Computed values

Formula; Space group; Theory; Calculated band gap [eV]
RuB; I4₁md; HSE06; 0.00